Crystal & Space group & System & Functional & Result & observed \\
\hline
Na2TlLuO4 & P2/c & temperature: 300 & Boltzmann equation in PET-MAD, on a structure that the potential relaxed and DFT didn't & average lattice thermal conductivity at 300 K from the Boltzmann transport equation with a machine-learned potential 3.62 W/m·K; lattice thermal conductivity along the most conductive direction at 300 K from the Boltzmann transport equation with a machine-learned potential 4.48 W/m·K; κ$_L$ along the lowest-κ direction at 300 K (MLIP, BTE) 3.00 W/m·K; MLIP-based Boltzmann-transport lattice thermal conductivity anisotropy (highest/lowest direction) at 300 K 1.49; κ$_L$,avg (300 K, isotopically pure, BTE, MLIP) 3.63 W/m·K; avg. phonon linewidth/frequency (300 K, BTE, ML potential) 3.0 % & - \\
HgLa$_2$S$_2$Br$_4$ & C2/m, #12 & temperature: 300 & Boltzmann equation in PET-MAD, on a structure that the potential relaxed and DFT didn't & average lattice thermal conductivity at 300 K from the Boltzmann transport equation with a machine-learned potential 1.22 W/m·K; lattice thermal conductivity along the most conductive direction at 300 K from the Boltzmann transport equation with a machine-learned potential 1.66 W/m·K; κ$_L$ along the lowest-κ direction at 300 K (MLIP, BTE) 0.58 W/m·K; MLIP-based Boltzmann-transport lattice thermal conductivity anisotropy (highest/lowest direction) at 300 K 2.86; κ$_L$,avg (300 K, isotopically pure, BTE, MLIP) 1.22 W/m·K; avg. phonon linewidth/frequency (300 K, BTE, ML potential) 2.8 % & - \\
KLaSe3 & Pmmn & temperature: 300 & Boltzmann equation in PET-MAD, on a structure that the potential relaxed and DFT didn't & average lattice thermal conductivity at 300 K from the Boltzmann transport equation with a machine-learned potential 0.89 W/m·K; lattice thermal conductivity along the most conductive direction at 300 K from the Boltzmann transport equation with a machine-learned potential 1.34 W/m·K; κ$_L$ along the lowest-κ direction at 300 K (MLIP, BTE) 0.65 W/m·K; MLIP-based Boltzmann-transport lattice thermal conductivity anisotropy (highest/lowest direction) at 300 K 2.06; κ$_L$,avg (300 K, isotopically pure, BTE, MLIP) 0.90 W/m·K; avg. phonon linewidth/frequency (300 K, BTE, ML potential) 7.0 % & - \\
Y$_2$O$_3$ & C2/m, #12 & temperature: 300 & Boltzmann equation in PET-MAD, on a structure that the potential relaxed and DFT didn't & average lattice thermal conductivity at 300 K from the Boltzmann transport equation with a machine-learned potential 3.46 W/m·K; lattice thermal conductivity along the most conductive direction at 300 K from the Boltzmann transport equation with a machine-learned potential 3.81 W/m·K; κ$_L$ along the lowest-κ direction at 300 K (MLIP, BTE) 3.12 W/m·K; MLIP-based Boltzmann-transport lattice thermal conductivity anisotropy (highest/lowest direction) at 300 K 1.22; κ$_L$,avg (300 K, isotopically pure, BTE, MLIP) 3.46 W/m·K; avg. phonon linewidth/frequency (300 K, BTE, ML potential) 4.9 % & Y2O3 (Ia-3): thermal conductivity 14 W/(m K) (293 K) \\
delafossite CuLaO$_2$ & R$\bar{3}$m, #166 & temperature: 300 & Boltzmann equation in PET-MAD, on a structure that the potential relaxed and DFT didn't & average lattice thermal conductivity at 300 K from the Boltzmann transport equation with a machine-learned potential 14.56 W/m·K; lattice thermal conductivity along the most conductive direction at 300 K from the Boltzmann transport equation with a machine-learned potential 16.09 W/m·K; κ$_L$ along the lowest-κ direction at 300 K (MLIP, BTE) 13.79 W/m·K; MLIP-based Boltzmann-transport lattice thermal conductivity anisotropy (highest/lowest direction) at 300 K 1.17; κ$_L$,avg (300 K, isotopically pure, BTE, MLIP) 14.61 W/m·K; avg. phonon linewidth/frequency (300 K, BTE, ML potential) 2.6 % & - \\
CdTeO$_3$ & Pnma, #62 & temperature: 300 & Boltzmann equation in PET-MAD, on a structure that the potential relaxed and DFT didn't & average lattice thermal conductivity at 300 K from the Boltzmann transport equation with a machine-learned potential 3.31 W/m·K; lattice thermal conductivity along the most conductive direction at 300 K from the Boltzmann transport equation with a machine-learned potential 3.67 W/m·K; κ$_L$ along the lowest-κ direction at 300 K (MLIP, BTE) 2.92 W/m·K; MLIP-based Boltzmann-transport lattice thermal conductivity anisotropy (highest/lowest direction) at 300 K 1.26; κ$_L$,avg (300 K, isotopically pure, BTE, MLIP) 3.33 W/m·K; avg. phonon linewidth/frequency (300 K, BTE, ML potential) 3.5 % & - \\
delafossite RhCuO$_2$ & R$\bar{3}$m, #166 & temperature: 300, grain: 20 & Boltzmann equation in PET-MAD, on a structure that the potential relaxed and DFT didn't & average lattice thermal conductivity at 300 K from the Boltzmann transport equation with a machine-learned potential 50.77 W/m·K; lattice thermal conductivity along the most conductive direction at 300 K from the Boltzmann transport equation with a machine-learned potential 53.02 W/m·K; κ$_L$ along the lowest-κ direction at 300 K (MLIP, BTE) 49.64 W/m·K; MLIP-based Boltzmann-transport lattice thermal conductivity anisotropy (highest/lowest direction) at 300 K 1.07; κ$_L$,avg (300 K, isotopically pure, BTE, MLIP) 52.02 W/m·K; avg. phonon linewidth/frequency (300 K, BTE, ML potential) 2.8 % & - \\
WMg$_2$Ba$_2$Sb$_2$O$_{12}$ & P312, #149 & temperature: 300 & Boltzmann equation in PET-MAD, on a structure that the potential relaxed and DFT didn't & average lattice thermal conductivity at 300 K from the Boltzmann transport equation with a machine-learned potential 3.41 W/m·K; lattice thermal conductivity along the most conductive direction at 300 K from the Boltzmann transport equation with a machine-learned potential 4.35 W/m·K; κ$_L$ along the lowest-κ direction at 300 K (MLIP, BTE) 1.52 W/m·K; MLIP-based Boltzmann-transport lattice thermal conductivity anisotropy (highest/lowest direction) at 300 K 2.87; κ$_L$,avg (300 K, isotopically pure, BTE, MLIP) 3.43 W/m·K; avg. phonon linewidth/frequency (300 K, BTE, ML potential) 1.9 % & - \\
ScAuS$_2$ & R$\bar{3}$m, #166 & temperature: 300 & Boltzmann equation in PET-MAD, on a structure that the potential relaxed and DFT didn't & average lattice thermal conductivity at 300 K from the Boltzmann transport equation with a machine-learned potential 9.06 W/m·K; lattice thermal conductivity along the most conductive direction at 300 K from the Boltzmann transport equation with a machine-learned potential 10.87 W/m·K; κ$_L$ along the lowest-κ direction at 300 K (MLIP, BTE) 8.15 W/m·K; MLIP-based Boltzmann-transport lattice thermal conductivity anisotropy (highest/lowest direction) at 300 K 1.33; κ$_L$,avg (300 K, isotopically pure, BTE, MLIP) 9.08 W/m·K; avg. phonon linewidth/frequency (300 K, BTE, ML potential) 1.5 % & - \\
GaScF$_6$ & R$\bar{3}$, #148 & temperature: 300 & Boltzmann equation in PET-MAD (on a structure that the potential relaxed and DFT didn't) & average lattice thermal conductivity at 300 K from the Boltzmann transport equation with a machine-learned potential 5.10 W/m·K; lattice thermal conductivity along the most conductive direction at 300 K from the Boltzmann transport equation with a machine-learned potential 6.20 W/m·K; κ$_L$ along the lowest-κ direction at 300 K (MLIP, BTE) 4.60 W/m·K; MLIP-based Boltzmann-transport lattice thermal conductivity anisotropy (highest/lowest direction) at 300 K 1.34; κ$_L$,avg (300 K, isotopically pure, BTE, MLIP) 5.10 W/m·K; avg. phonon linewidth/frequency (300 K, BTE, ML potential) 2.9 % & - \\
ScOCl & Pmmn, #59 & temperature: 300 & Boltzmann equation in PET-OMAD, on a structure that the potential relaxed and DFT didn't & average lattice thermal conductivity at 300 K from the Boltzmann transport equation with a machine-learned potential 7.14 W/m·K; lattice thermal conductivity along the most conductive direction at 300 K from the Boltzmann transport equation with a machine-learned potential 12.99 W/m·K; κ$_L$,avg (300 K, isotopically pure, BTE, MLIP) 7.24 W/m·K; avg. phonon linewidth/frequency (300 K, BTE, ML potential) 3.7 %; off-diagonal share of the lattice thermal conductivity at 300 K in an MLIP-based BTE calculation 2 %; fractional four-phonon scattering rate Γ$_4$/Γ$_{tot}$ of heat-carrying phonons at 300 K from the Boltzmann transport equation (BTE) using an ML interatomic potential 15 % & - \\
ZnAgCsTe$_2$ & P2$_1$/c, #14 & temperature: 300 & Boltzmann equation in PET-MAD, on a structure that the potential relaxed and DFT didn't & average lattice thermal conductivity at 300 K from the Boltzmann transport equation with a machine-learned potential 0.43 W/m·K; lattice thermal conductivity along the most conductive direction at 300 K from the Boltzmann transport equation with a machine-learned potential 0.52 W/m·K; κ$_L$ along the lowest-κ direction at 300 K (MLIP, BTE) 0.35 W/m·K; MLIP-based Boltzmann-transport lattice thermal conductivity anisotropy (highest/lowest direction) at 300 K 1.49; κ$_L$,avg (300 K, isotopically pure, BTE, MLIP) 0.43 W/m·K; avg. phonon linewidth/frequency (300 K, BTE, ML potential) 5.5 % & - \\
PtHf2Se6 & P-3m1 & temperature: 300 & Boltzmann equation in PET-MAD, on a structure that the potential relaxed and DFT didn't & average lattice thermal conductivity at 300 K from the Boltzmann transport equation with a machine-learned potential 10.24 W/m·K; lattice thermal conductivity along the most conductive direction at 300 K from the Boltzmann transport equation with a machine-learned potential 15.13 W/m·K; κ$_L$ along the lowest-κ direction at 300 K (MLIP, BTE) 0.46 W/m·K; MLIP-based Boltzmann-transport lattice thermal conductivity anisotropy (highest/lowest direction) at 300 K 32.79; κ$_L$,avg (300 K, isotopically pure, BTE, MLIP) 10.53 W/m·K; avg. phonon linewidth/frequency (300 K, BTE, ML potential) 2.1 % & - \\
TlK$_2$Sb$_2$ & Pnma, #62 & temperature: 300 & Boltzmann equation in PET-MAD, on a structure that the potential relaxed and DFT didn't & average lattice thermal conductivity at 300 K from the Boltzmann transport equation with a machine-learned potential 0.23 W/m·K; lattice thermal conductivity along the most conductive direction at 300 K from the Boltzmann transport equation with a machine-learned potential 0.26 W/m·K; κ$_L$ along the lowest-κ direction at 300 K (MLIP, BTE) 0.21 W/m·K; MLIP-based Boltzmann-transport lattice thermal conductivity anisotropy (highest/lowest direction) at 300 K 1.21; κ$_L$,avg (300 K, isotopically pure, BTE, MLIP) 0.23 W/m·K; avg. phonon linewidth/frequency (300 K, BTE, ML potential) 5.9 % & - \\
TlRbTe$_2$ & I4/mcm, #140 & temperature: 300 & Boltzmann equation in PET-MAD, on a structure that the potential relaxed and DFT didn't & average lattice thermal conductivity at 300 K from the Boltzmann transport equation with a machine-learned potential 0.97 W/m·K; lattice thermal conductivity along the most conductive direction at 300 K from the Boltzmann transport equation with a machine-learned potential 1.58 W/m·K; κ$_L$ along the lowest-κ direction at 300 K (MLIP, BTE) 0.66 W/m·K; MLIP-based Boltzmann-transport lattice thermal conductivity anisotropy (highest/lowest direction) at 300 K 2.40; κ$_L$,avg (300 K, isotopically pure, BTE, MLIP) 0.97 W/m·K; avg. phonon linewidth/frequency (300 K, BTE, ML potential) 3.6 % & - \\
Li2MgGeO4 & Pmn21 & temperature: 300 & Boltzmann equation in PET-MAD, on a structure that the potential relaxed and DFT didn't & average lattice thermal conductivity at 300 K from the Boltzmann transport equation with a machine-learned potential 17.96 W/m·K; lattice thermal conductivity along the most conductive direction at 300 K from the Boltzmann transport equation with a machine-learned potential 22.88 W/m·K; κ$_L$ along the lowest-κ direction at 300 K (MLIP, BTE) 11.32 W/m·K; MLIP-based Boltzmann-transport lattice thermal conductivity anisotropy (highest/lowest direction) at 300 K 2.02; κ$_L$,avg (300 K, isotopically pure, BTE, MLIP) 18.84 W/m·K; avg. phonon linewidth/frequency (300 K, BTE, ML potential) 0.9 % & - \\
ZrICl & P$\bar{3}$m1, #164 & temperature: 300 & Boltzmann equation in PET-MAD, on a structure that the potential relaxed and DFT didn't & average lattice thermal conductivity at 300 K from the Boltzmann transport equation with a machine-learned potential 10.22 W/m·K; lattice thermal conductivity along the most conductive direction at 300 K from the Boltzmann transport equation with a machine-learned potential 15.07 W/m·K; κ$_L$ along the lowest-κ direction at 300 K (MLIP, BTE) 0.50 W/m·K; MLIP-based Boltzmann-transport lattice thermal conductivity anisotropy (highest/lowest direction) at 300 K 30.22; κ$_L$,avg (300 K, isotopically pure, BTE, MLIP) 10.35 W/m·K; avg. phonon linewidth/frequency (300 K, BTE, ML potential) 0.7 % & - \\
SnPtSb & P2$_1$/c, #14 & temperature: 300 & Boltzmann equation in PET-MAD, on a structure that the potential relaxed and DFT didn't & average lattice thermal conductivity at 300 K from the Boltzmann transport equation with a machine-learned potential 6.45 W/m·K; lattice thermal conductivity along the most conductive direction at 300 K from the Boltzmann transport equation with a machine-learned potential 8.21 W/m·K; κ$_L$ along the lowest-κ direction at 300 K (MLIP, BTE) 3.66 W/m·K; MLIP-based Boltzmann-transport lattice thermal conductivity anisotropy (highest/lowest direction) at 300 K 2.24; κ$_L$,avg (300 K, isotopically pure, BTE, MLIP) 6.53 W/m·K; avg. phonon linewidth/frequency (300 K, BTE, ML potential) 0.8 % & - \\
ZnMgNBr & Pmma, #51 & temperature: 300 & Boltzmann equation in PET-MAD, on a structure that the potential relaxed and DFT didn't & average lattice thermal conductivity at 300 K from the Boltzmann transport equation with a machine-learned potential 3.29 W/m·K; lattice thermal conductivity along the most conductive direction at 300 K from the Boltzmann transport equation with a machine-learned potential 5.42 W/m·K; κ$_L$ along the lowest-κ direction at 300 K (MLIP, BTE) 1.19 W/m·K; MLIP-based Boltzmann-transport lattice thermal conductivity anisotropy (highest/lowest direction) at 300 K 4.55; κ$_L$,avg (300 K, isotopically pure, BTE, MLIP) 3.43 W/m·K; avg. phonon linewidth/frequency (300 K, BTE, ML potential) 5.8 % & - \\
Nb$_2$MgO$_4$ & Imm2, #44 & temperature: 300 & Boltzmann equation in PET-MAD, on a structure that the potential relaxed and DFT didn't & average lattice thermal conductivity at 300 K from the Boltzmann transport equation with a machine-learned potential 22.97 W/m·K; lattice thermal conductivity along the most conductive direction at 300 K from the Boltzmann transport equation with a machine-learned potential 33.86 W/m·K; κ$_L$ along the lowest-κ direction at 300 K (MLIP, BTE) 6.98 W/m·K; MLIP-based Boltzmann-transport lattice thermal conductivity anisotropy (highest/lowest direction) at 300 K 4.85; κ$_L$,avg (300 K, isotopically pure, BTE, MLIP) 23.35 W/m·K; avg. phonon linewidth/frequency (300 K, BTE, ML potential) 0.7 % & - \\
CuBeScS3 & R3m & temperature: 300 & Boltzmann equation in PET-MAD (on a structure that the potential relaxed and DFT didn't) & average lattice thermal conductivity at 300 K from the Boltzmann transport equation with a machine-learned potential 6.90 W/m·K; lattice thermal conductivity along the most conductive direction at 300 K from the Boltzmann transport equation with a machine-learned potential 7.80 W/m·K; κ$_L$ along the lowest-κ direction at 300 K (MLIP, BTE) 5.00 W/m·K; MLIP-based Boltzmann-transport lattice thermal conductivity anisotropy (highest/lowest direction) at 300 K 1.57; κ$_L$,avg (300 K, isotopically pure, BTE, MLIP) 6.90 W/m·K; avg. phonon linewidth/frequency (300 K, BTE, ML potential) 1.7 % & - \\
Ag$_3$Na$_2$RbSb$_2$ & R$\bar{3}$m, #166 & temperature: 300 & Boltzmann equation in PET-MAD, on a structure that the potential relaxed and DFT didn't & average lattice thermal conductivity at 300 K from the Boltzmann transport equation with a machine-learned potential 0.65 W/m·K; lattice thermal conductivity along the most conductive direction at 300 K from the Boltzmann transport equation with a machine-learned potential 0.67 W/m·K; κ$_L$ along the lowest-κ direction at 300 K (MLIP, BTE) 0.60 W/m·K; MLIP-based Boltzmann-transport lattice thermal conductivity anisotropy (highest/lowest direction) at 300 K 1.12; κ$_L$,avg (300 K, isotopically pure, BTE, MLIP) 0.65 W/m·K; avg. phonon linewidth/frequency (300 K, BTE, ML potential) 4.4 % & - \\
CaI$_2$ & Pbca, #61 & temperature: 300 & Boltzmann equation in PET-MAD, on a structure that the potential relaxed and DFT didn't & average lattice thermal conductivity at 300 K from the Boltzmann transport equation with a machine-learned potential 0.54 W/m·K; lattice thermal conductivity along the most conductive direction at 300 K from the Boltzmann transport equation with a machine-learned potential 0.66 W/m·K; κ$_L$ along the lowest-κ direction at 300 K (MLIP, BTE) 0.47 W/m·K; MLIP-based Boltzmann-transport lattice thermal conductivity anisotropy (highest/lowest direction) at 300 K 1.41; κ$_L$,avg (300 K, isotopically pure, BTE, MLIP) 0.54 W/m·K; avg. phonon linewidth/frequency (300 K, BTE, ML potential) 4.1 % & - \\
Zr$_2$NS$_2$Cl & P$\bar{3}$m1, #164 & temperature: 300 & Boltzmann equation in PET-MAD, on a structure that the potential relaxed and DFT didn't & average lattice thermal conductivity at 300 K from the Boltzmann transport equation with a machine-learned potential 10.30 W/m·K; lattice thermal conductivity along the most conductive direction at 300 K from the Boltzmann transport equation with a machine-learned potential 15.27 W/m·K; κ$_L$ along the lowest-κ direction at 300 K (MLIP, BTE) 0.37 W/m·K; MLIP-based Boltzmann-transport lattice thermal conductivity anisotropy (highest/lowest direction) at 300 K 41.55; κ$_L$,avg (300 K, isotopically pure, BTE, MLIP) 10.73 W/m·K; avg. phonon linewidth/frequency (300 K, BTE, ML potential) 2.4 % & - \\
PdBaF$_4$ & I4/mcm, #140 & temperature: 300 & Boltzmann equation in PET-MAD, on a structure that the potential relaxed and DFT didn't & average lattice thermal conductivity at 300 K from the Boltzmann transport equation with a machine-learned potential 2.09 W/m·K; lattice thermal conductivity along the most conductive direction at 300 K from the Boltzmann transport equation with a machine-learned potential 2.45 W/m·K; κ$_L$ along the lowest-κ direction at 300 K (MLIP, BTE) 1.90 W/m·K; MLIP-based Boltzmann-transport lattice thermal conductivity anisotropy (highest/lowest direction) at 300 K 1.29; κ$_L$,avg (300 K, isotopically pure, BTE, MLIP) 2.09 W/m·K; avg. phonon linewidth/frequency (300 K, BTE, ML potential) 5.7 % & - \\
CaSc2S4 & Pnma & temperature: 300 & Boltzmann equation in PET-MAD, on a structure that the potential relaxed and DFT didn't & average lattice thermal conductivity at 300 K from the Boltzmann transport equation with a machine-learned potential 3.71 W/m·K; lattice thermal conductivity along the most conductive direction at 300 K from the Boltzmann transport equation with a machine-learned potential 6.25 W/m·K; κ$_L$ along the lowest-κ direction at 300 K (MLIP, BTE) 1.96 W/m·K; MLIP-based Boltzmann-transport lattice thermal conductivity anisotropy (highest/lowest direction) at 300 K 3.19; κ$_L$,avg (300 K, isotopically pure, BTE, MLIP) 3.74 W/m·K; avg. phonon linewidth/frequency (300 K, BTE, ML potential) 1.4 % & - \\
Cs3BiSe4 & R3c & temperature: 300 & Boltzmann equation in PET-MAD, on a structure that the potential relaxed and DFT didn't & average lattice thermal conductivity at 300 K from the Boltzmann transport equation with a machine-learned potential 0.23 W/m·K; lattice thermal conductivity along the most conductive direction at 300 K from the Boltzmann transport equation with a machine-learned potential 0.24 W/m·K; κ$_L$ along the lowest-κ direction at 300 K (MLIP, BTE) 0.22 W/m·K; MLIP-based Boltzmann-transport lattice thermal conductivity anisotropy (highest/lowest direction) at 300 K 1.07; κ$_L$,avg (300 K, isotopically pure, BTE, MLIP) 0.23 W/m·K; avg. phonon linewidth/frequency (300 K, BTE, ML potential) 7.1 % & - \\
Ba2BeN2 & I4/mmm & temperature: 300 & Boltzmann equation in PET-MAD, on a structure that the potential relaxed and DFT didn't & average lattice thermal conductivity at 300 K from the Boltzmann transport equation with a machine-learned potential 3.14 W/m·K; lattice thermal conductivity along the most conductive direction at 300 K from the Boltzmann transport equation with a machine-learned potential 3.16 W/m·K; κ$_L$ along the lowest-κ direction at 300 K (MLIP, BTE) 3.11 W/m·K; MLIP-based Boltzmann-transport lattice thermal conductivity anisotropy (highest/lowest direction) at 300 K 1.01; κ$_L$,avg (300 K, isotopically pure, BTE, MLIP) 3.15 W/m·K; avg. phonon linewidth/frequency (300 K, BTE, ML potential) 5.1 % & - \\
AuLaTe$_2$ & Pbcm, #57 & temperature: 300 & Boltzmann equation in PET-OMat, on a structure that the potential relaxed and DFT didn't & average lattice thermal conductivity at 300 K from the Boltzmann transport equation with a machine-learned potential 0.74 W/m·K; lattice thermal conductivity along the most conductive direction at 300 K from the Boltzmann transport equation with a machine-learned potential 0.91 W/m·K; κ$_L$ along the lowest-κ direction at 300 K (MLIP, BTE) 0.41 W/m·K; MLIP-based Boltzmann-transport lattice thermal conductivity anisotropy (highest/lowest direction) at 300 K 2.23; κ$_L$,avg (300 K, isotopically pure, BTE, MLIP) 0.74 W/m·K; avg. phonon linewidth/frequency (300 K, BTE, ML potential) 3.7 % & - \\
TiAuCu$_3$Te$_4$ & P$\bar{4}$2m, #111 & temperature: 300 & Boltzmann equation in PET-MAD, on a structure that the potential relaxed and DFT didn't & average lattice thermal conductivity at 300 K from the Boltzmann transport equation with a machine-learned potential 0.84 W/m·K; lattice thermal conductivity along the most conductive direction at 300 K from the Boltzmann transport equation with a machine-learned potential 0.96 W/m·K; κ$_L$ along the lowest-κ direction at 300 K (MLIP, BTE) 0.58 W/m·K; MLIP-based Boltzmann-transport lattice thermal conductivity anisotropy (highest/lowest direction) at 300 K 1.65; κ$_L$,avg (300 K, isotopically pure, BTE, MLIP) 0.84 W/m·K; avg. phonon linewidth/frequency (300 K, BTE, ML potential) 4.8 % & - \\
Th$_2$CeO$_4$Se$_2$ & I4/mmm, #139 & temperature: 300 & Boltzmann equation in PET-OMat (on a structure that the potential relaxed and DFT didn't) & average lattice thermal conductivity at 300 K from the Boltzmann transport equation with a machine-learned potential 5.80 W/m·K; lattice thermal conductivity along the most conductive direction at 300 K from the Boltzmann transport equation with a machine-learned potential 7.70 W/m·K; κ$_L$ along the lowest-κ direction at 300 K (MLIP, BTE) 2.10 W/m·K; MLIP-based Boltzmann-transport lattice thermal conductivity anisotropy (highest/lowest direction) at 300 K 3.68; κ$_L$,avg (300 K, isotopically pure, BTE, MLIP) 5.90 W/m·K; avg. phonon linewidth/frequency (300 K, BTE, ML potential) 1.9 % & - \\
PbBa$_8$P$_4$ & I$\bar{4}$, #82 & temperature: 300 & Boltzmann equation in PET-MAD, on a structure that the potential relaxed and DFT didn't & average lattice thermal conductivity at 300 K from the Boltzmann transport equation with a machine-learned potential 0.61 W/m·K; lattice thermal conductivity along the most conductive direction at 300 K from the Boltzmann transport equation with a machine-learned potential 0.64 W/m·K; κ$_L$ along the lowest-κ direction at 300 K (MLIP, BTE) 0.59 W/m·K; MLIP-based Boltzmann-transport lattice thermal conductivity anisotropy (highest/lowest direction) at 300 K 1.08; κ$_L$,avg (300 K, isotopically pure, BTE, MLIP) 0.61 W/m·K; avg. phonon linewidth/frequency (300 K, BTE, ML potential) 3.8 % & - \\